First-principles data

rev-vdW-DF2 gives the reaction RuCl2(CO)3* → RuCl(CO)3* + Cl* on Al-terminated RuAl(100) precovered with 13.0 H per nm² (1.07 nm² cell) (remark: the layer rearranges into a higher form than its reference, and a lower one may exist) a stretched Ru-Cl bond length in the TS geometry (bond breaking) of 3.95 Å, a magnitude of the TS imaginary frequency with the slab atoms held fixed of 25 cm^-1, a net atomic Bader charges summed over the adsorbate in the transition state of -2.72 e and a zero-point energy correction to the forward activation energy of -0.03 eV.